According to rMS-RPBEl, Cu4GaPd (space group No. 216) has a density of states within about 0.2 eV of the Fermi level of 0.343 states/eV per atom.
At the hybrid DFT (HSE06) level, BaCuZn2 (space group No. 63) shows a density of states within about 0.2 eV of the Fermi level of 0.323 states/eV per atom.
According to DFT (r2SCAN), IrTi5 (space group No. 12) has a density of states within about 0.2 eV of the Fermi level of 1.342 states/eV per atom, a shear modulus (Hill average) of 65.73 GPa, a Young's modulus (Hill average) of 170.8 GPa, a Poisson's ratio (Hill average) of 0.299, a longitudinal speed of sound in a polycrystal of 5.576 km/s and a transverse speed of sound in a polycrystal of 2.986 km/s.
At the DFT (PBEsol) level, PdAl2 (space group Fm-3m) (-1.5% biaxial strain in the (110) plane) shows a density of states within about 0.2 eV of the Fermi level of 0.382 states/eV per atom, a mean Fermi velocity of 10.54 10⁵ m/s, an energy relative to the unstrained cell of 3.673 meV/atom and a mean in-plane stress, positive in tension of -2.596 GPa.
According to LDA (VWN), PdSiTi (space group No. 189) has a density of states within about 0.2 eV of the Fermi level of 0.576 states/eV per atom.
At the DFT (LDA) level, Co3Pd2Si5 (space group No. 123) (on the lattice of Co3Ni2Si5) shows a density of states within about 0.2 eV of the Fermi level of 0.616 states/eV per atom.
At the AM05 level, hexagonal close-packed palladium shows a density of states within about 0.2 eV of the Fermi level of 2.408 states/eV per atom and a mean Fermi velocity of 2.478 10⁵ m/s.
At the DFT (r2SCAN) level, americium dioxide (AmO2) (space group No. 136) (remark: doubtful) shows a density of states within about 0.2 eV of the Fermi level of 0.439 states/eV per atom and a spin polarisation near the Fermi level of 100 %.
At the mBEEF level, Ba2CaO6Ru (space group No. 87) (remark: not the ground state) shows a density of states within about 0.2 eV of the Fermi level of 0.507 states/eV per atom, a spin polarisation near the Fermi level of 100 % and a largest spin moment on one atom of 1.398 μB.
According to DFT (PBEsol), CrSi2-type Al2W has a density of states within about 0.2 eV of the Fermi level of 0.736 states/eV per atom.
According to DFT (r2SCAN), FeV6W (space group No. 38) (+1% biaxial strain in the (001) plane) has a density of states within about 0.2 eV of the Fermi level of 1.021 states/eV per atom, an energy relative to the unstrained cell of 1.883 meV/atom and a mean in-plane stress, positive in tension of 2.536 GPa.
According to rMS-RPBEl, Pd4Ag2ZnGa (space group P4/mmm) has a density of states within about 0.2 eV of the Fermi level of 0.274 states/eV per atom.
According to hybrid DFT (HSE06), SiSnTe3 (space group No. 162) has a density of states within about 0.2 eV of the Fermi level of 0.321 states/eV per atom.
According to DFT (PBEsol), HfRh (space group No. 123) (on the lattice of TaRh) has a density of states within about 0.2 eV of the Fermi level of 0.853 states/eV per atom, a mean Fermi velocity of 6.036 10⁵ m/s, a shear modulus (Hill average) of 54.14 GPa, a Young's modulus (Hill average) of 152.2 GPa, an elastic constant C12 of 162.1 GPa and an elastic constant C13 of 230.0 GPa.
At the DFT (LDA) level, AgCu2GaTe4 (space group I-42m) (+2% biaxial strain in the (001) plane) shows a density of states within about 0.2 eV of the Fermi level of 0.596 states/eV per atom.
According to r2SCAN-L, Ta5Ti3 (space group Im-3m) has a density of states within about 0.2 eV of the Fermi level of 1.808 states/eV per atom.
According to DFT (PBEsol), CdPtPd2 (space group P4/mmm) has a density of states within about 0.2 eV of the Fermi level of 0.957 states/eV per atom, a mean Fermi velocity of 3.835 10⁵ m/s, a shear modulus (Hill average) of 47.90 GPa, a Young's modulus (Hill average) of 132.4 GPa, an elastic constant C11 of 230.4 GPa and an elastic constant C12 of 151.1 GPa.
At the MS2 level, anti-CdCl2-type diyttrium carbide shows a density of states within about 0.2 eV of the Fermi level of 0.788 states/eV per atom and a mean Fermi velocity of 2.035 10⁵ m/s.
According to DFT (LDA), 1T-vanadium ditelluride (space group No. 164) (+3% biaxial strain in the (0001) plane, other dimensions held) has a density of states within about 0.2 eV of the Fermi level of 0.852 states/eV per atom, a mean Fermi velocity of 2.785 10⁵ m/s, a spin polarisation near the Fermi level of 0.07 % and a largest spin moment on one atom of 0.409 μB.
At the DFT (LDA) level, BaZnCdGa2 (space group Imm2) (on the lattice of BaZnInGa2) shows a density of states within about 0.2 eV of the Fermi level of 0.405 states/eV per atom.
At the vdW-DF-cx level, PdCrTe4 (space group P2/m) shows a density of states within about 0.2 eV of the Fermi level of 0.427 states/eV per atom, a spin polarisation near the Fermi level of 19.97 % and a largest spin moment on one atom of 3.038 μB.
At the DFT (r2SCAN) level, GaTa2W3 (space group No. 65) (on the lattice of Ta2W3Sn) shows a density of states within about 0.2 eV of the Fermi level of 0.623 states/eV per atom.
According to HSE12s, Be2Hf (space group No. 191) (+2.25% uniaxial strain along [11-20]) has a density of states within about 0.2 eV of the Fermi level of 0.412 states/eV per atom, a mean Fermi velocity of 6.496 10⁵ m/s, an energy relative to the unstrained cell of 5.093 meV/atom and a uniaxial stress, positive in tension of 5.399 GPa.
At the DFT (PBEsol) level, Fe3MnPdPt5 (space group No. 25) (on the lattice of MnFe3PdNi5) (remark: doubtful) shows a density of states within about 0.2 eV of the Fermi level of 0.911 states/eV per atom, a spin polarisation near the Fermi level of 3.52 %, a shear modulus (Hill average) of 217.0 GPa, a Young's modulus (Hill average) of 574.8 GPa, a largest spin moment on one atom of 2.209 μB and a Poisson's ratio (Hill average) of 0.324.